rev-vdW-DF2 gives the band of the C-C stretch of CH bonded to two C (mixed with the bend of CH bonded to two C; skeletal bend at Si bonded to C and three O; the 3rd highest in wavenumber of 4 such; one mode per cell) at the reacting site after the step O-H* + SiPh(OMe)3 → O-SiPh(OMe)2* + MeOH on OH-terminated amorphous SiO2 (4.1 OH nm⁻²) (1.5 nm² per periodic cell) (remark: not checked against measurements; one small patch, and a learned potential made the glass; the product may have lower forms) an IIR per cell (E ⊥ surface) of 0.0 km/mol. PBEsol predicts that the band of the bend of SiH bonded to C and two Si (mixed with the skeletal bend at C bonded to four Si; antisymmetric Si-C stretch of C bonded to four Si; the lower in wavenumber of 2 such; 2 modes per cell) at the reacting site after the step SiH2Cl2(g) → SiHCl2* + H* (at the two atoms of one dimer (bare Si and bare C)) on clean 2×1-reconstructed Si(001) surface (2.4 nm² per periodic cell) (remark: not checked against measurements; the product may have lower forms; less sure, as it couples to atoms that were held; rough, from few k-points) has an infrared band strength per cell, summed over the two in-plane axes of 1100 km/mol. PBEsol gives the band of the umbrella of CH3 bonded to Si (3 modes per cell) at the reacting site after the step O-H* + SiMe3(NMe2) → O-SiMe3* + HNMe2 on hydroxylated MgO(111), with 13.1 bridging OH per nm² (0.9 nm² per periodic cell) (remark: not checked against measurements; the product may have lower forms) an IIR per cell (E ⊥ surface) of 31 km/mol. PBEsol gives the band of the scissor of NH2 bonded to Si (2 modes per cell) at the reacting site before the step N-H* + SiMe3Cl → N-SiMe3* + HCl on (0001) face of beta-Si3N4 carrying 6.0 NH2 sites and 6.0 NH sites per nm² (1.5 nm² per periodic cell) (remark: not checked against measurements) an IIR per cell (E ⊥ surface) of 57 km/mol. rev-vdW-DF2 gives the band of the antisymmetric N-H stretch of NH2 bonded to Al (one mode per cell) at the reacting site after the step N-H* + Hf(NEtMe)4 → N-Hf(NEtMe)3* + HNEtMe on AlN(10-10), with one NH2 on each top Al and one H on each top N (0.9 nm² cell) (remark: not checked against measurements; the product may have lower forms) an IIR per cell (E ⊥ surface) of 0.5 km/mol. rev-vdW-DF2 gives the band of the rock of CH3 bonded to N (the higher in wavenumber of 2 such; 3 modes per cell) at the reacting site after the step O-H* + Hf(NEtMe)4 → O-Hf(NEtMe)3* + HNEtMe on Ge(100)-(2×1), with one OH and one H on each dimer, and every OH on the same side of the row (1.3 nm² cell) (remark: not checked against measurements; the product may have lower forms) an IIR per cell (E ⊥ surface) of 7.8 km/mol. PBEsol predicts that the band of the O-H stretch of OH bonded to Hf (3 modes per cell) on hydroxylated (-111)-oriented monoclinic HfO2 surface with 2.3 × 10¹⁴ terminal OH, 2.3 × 10¹⁴ bridging OH and 2.3 × 10¹⁴ H2O per cm² (1.3 nm² per periodic cell) (remark: not checked against measurements) has an IIR per cell (E ⊥ surface) of 21 km/mol.